First-principles data

We ran r2SCAN on O6SbSr3 (space group R-3) and found that its formation energy is -2.44 eV/atom. When IrRh2Sc3 (space group P-3m1) is calculated with r2SCAN, the nearest neighbours (Sc–Ir) is 2.77 Å and the nearest neighbours (Sc–Rh) is 2.77 Å.